compound  space group  case  functional  remark  surface energy γ [J/m²]
InAu₂Sb  R3̄m  (112̄0) slab, 10.4 Å film  PBEsol+D3(BJ)  doubtful: it includes the strain energy of another functional's geometry  1.17
GdCuIn  P6̄2m  (101̄0) slab, 19.2 Å film  r2SCAN meta-GGA  -  1.32
HgInPSe  R3m  (112̄0) slab, 8.4 Å film  r2SCAN+SOC  doubtful: it includes the strain energy of another functional's geometry  0.42
Bi₂Te₂Se  P2₁/m  (001) slab, 11.9 Å film  r2SCAN meta-GGA  -  0.34
Ca2CdSb2  Cmc21  (100) surface, 9.2 Å film  DFT (PBEsol)  -  0.84
ScBiS₃  P2₁/m  (100) slab, 6.1 Å film  DFT (PBEsol)  -  0.35
Ti₅CrRh₄  P4/mmm  (101) slab, 11.7 Å film  DFT (PBEsol)  -  2.64
Rb₂ReBr₆  Fm3̄m  (111) slab, 12.1 Å film  DFT (PBEsol)  not the ground state  0.07
ζ-V₄C₃  -  (101̄1) slab, 5.0 Å film  DFT (PBEsol)  -  3.77
Ba₂CaTaO₆  C2/m  (010) slab, 8.9 Å film  r2SCAN meta-GGA  doubtful: it includes the strain energy of another functional's geometry  1.13
Sc3RhNi2  P4/mmm  (110) surface, 8.9 Å film  BEEF-vdW  doubtful: it includes the strain energy of another functional's geometry  1.41
Hf6Sn2Ge  P-62m  (10-10) surface, 13.1 Å film  DFT (PBEsol)  -  1.99
KCrS2  P-3m1  (11-20) surface, 7.2 Å film  r2SCAN meta-GGA  -  0.65
TaW₃  Immm  (100) slab, 9.5 Å film  DFT-LDA  doubtful: it includes the strain energy of another functional's geometry  4.57
NbRh  Pmma  (001) slab, 14.4 Å film  DFT (PBEsol)  -  2.56
Cs₃IrH₆  Fm3̄m  (110) slab, 6.3 Å film  TM  doubtful: it includes the strain energy of another functional's geometry  0.31
TiNbO4  Pmma  (100) surface, 7.8 Å film  r2SCAN meta-GGA  -  0.54
CaAgSb  Pnma  (010) slab, 9.1 Å film  r2SCAN meta-GGA  doubtful: it includes the strain energy of another functional's geometry  0.78
La2Au2Al  P4/mbm  (100) surface, 11.8 Å film  r2SCAN+D3(BJ)+SOC  doubtful: it includes the strain energy of another functional's geometry  1.38
Ti2NbAl9  Immm  (001) surface, 17.2 Å film  HSE06 hybrid DFT  doubtful: it includes the strain energy of another functional's geometry  2.00
Ti2TaNbC4  P4mm  (110) surface, 8.8 Å film  r2SCAN+SOC  doubtful: it includes the strain energy of another functional's geometry  1.62
CaRuRhC2  I-4m2  (100) surface, 11.1 Å film  r2SCAN+SOC  -  1.44
ScCo4Sn2Ge4  I-42m  (001) surface, 12.4 Å film  MS0  doubtful: it includes the strain energy of another functional's geometry  1.43
β-Nb2C  P-31m  (10-10) surface, 15.6 Å film  r2SCAN+SOC  doubtful: it includes the strain energy of another functional's geometry  3.09
CaAu2Si2  I4/mmm  (100) surface, 8.6 Å film  r2SCAN meta-GGA  -  0.96
Cu₂PS₄  I4̄2m  (101) slab, 13.8 Å film  MACE-MPA-0 (machine-learned potential)  -  0.17
Pd₈SbSe₂  C2/m  (100) slab, 13.9 Å film  HISS  doubtful: it includes the strain energy of another functional's geometry  0.50
Ba₂SnTe₃  C2/c  (001) slab, 9.0 Å film  PET-OMAD-S (machine-learned potential)  -  0.30
IrPt₂  P3̄m1  (101̄0) slab, 7.2 Å film  DFT (PBEsol)  -  2.30
BaO₆Br₂  C2/c  (110) slab, 12.3 Å film  r2SCAN+rVV10  -  0.42
RbNaS  P4/nmm  (100) slab, 7.0 Å film  SCAN  doubtful: it includes the strain energy of another functional's geometry  0.45
YSc₂N₃  Pmmn  (100) slab, 6.5 Å film  PET-OMAD-S (machine-learned potential)  -  2.39